Simulation summary

When N2 adsorbed on Mo(110) precovered with 2.3 (EtCp) per nm² (1.75 nm² cell) is calculated with RPBE//rev-vdW-DF2 (remark: the same calculation in rev-vdW-DF2 missed its lab check on clean surfaces), the adsorption energy (negative if bound) is -0.23 eV.

When gaseous Ir(CH3CH2O)F5 is calculated with PBE0-D3(BJ)//ωB97X-D3(BJ) (remark: the doublet is spin-contaminated, so the true gap may be twice this; strong spin-orbit coupling is left out), the energy of the doublet relative to the quartet is 35.7 kJ/mol.

When As on Ge's site next to interstitial H in rutile GeO2 (P42/mnm) (charge +1, spin 1/2, about C1 symmetry) is calculated with DD-PBE0 on HSE06 geometries (remark: this charge is never the stable one), the net spin on all the As atoms is 0.32 electrons, the net spin on all the Ge atoms is 0.05 electrons, the net spin on all the H atoms is 0.00 electrons and the net spin on all the O atoms is 0.63 electrons.

When Te on O's site in beta-Ga2O3 (C2/m) (charge +2, on the O site with 3 Ga at 1.84 to 1.94 Å, atom: Te with 1 O at 2.04 Å and 4 Ga at 2.53 to 3.11 Å, part of the defect) is calculated with HSE06 ΔSCF on r²SCAN geometries (remark: such values missed their lab check, which had only other elements), the core-level Te 3d binding-energy shift (relative to Te on O's site at charge 0) is 2.56 eV.

We ran r²SCAN+rVV10 on an O atom (in C12H9Co2O6; bonded to C, and to Si of the surface; O-C 1.23 Å, O-surface Si 1.74 Å) of reacted dicobalt hexacarbonyl tert-butylacetylene (split into C12H9Co2O6 (on N and Si) and H (on N)) on bare β-Si3N4(0001) (coverage 0.67 per nm²) (remark: the surface is metastable, as it has a lower form; other products may be lower) and found that its height above the adsorbate-free surface's top heavy atom is 1.2 Å.

When an O atom (bonded to 2 In and 2 Zn; 3.59 Å from the defect) at an O vacancy (charge +2; the missing O was bonded to 2 In and 1 Zn; nearest metals In at 2.1 Å, Zn at 2.4 Å, In at 3.0 Å, Zn at 3.0 Å and In at 3.2 Å) in non-crystalline In-Zn oxide of metal composition In:Zn = 2:1 is calculated with HSE06 on r²SCAN geometries (remark: such values missed their lab check; a learned potential made the glass; includes a lasting rearrangement of the glass), the quadrupole coupling C_Q of ¹⁷O is 2.38 MHz.

When the reaction H* → H(g) (desorption of a radical) at a surface As atom on β2 phase of the otherwise clean InAs(001)-(2×4) surface (a neighbouring As bears nothing, the dimer is a top one, 2.96 nm² cell) is calculated with rev-vdW-DF2//r²SCAN+rVV10 (remark: not checked against measurements), the desorption energy is 2.01 eV.

We ran rev-vdW-DF2 on the band of the bend of CH bonded to two C and Ru (mixed with the C-C stretch of CH bonded to two C and Ru; the 4th highest in wavenumber of 8 such; 2 modes per cell) at the reacting site after the step Ru(chd)(CO)3 → Ru(chd)(CO)2* + CO (chd = 1,3-cyclohexadiene) on α-cristobalite SiO2(101) surface with 4.9 single silanol groups per nm² (A_cell = 1.6 nm²) (remark: such values missed their lab check in r2SCAN+rVV10; the product may have lower forms) and found that its harmonic wavenumber (intensity-weighted mean) is 1072 cm-1.